| Compound | Symmetry | Theory | Energy difference ΔE with respect to the P-4m2 phase [meV per atom] |
|---|---|---|---|
| fergusonite YTaO4 | C2/c | DFT-PBE | -248.8 |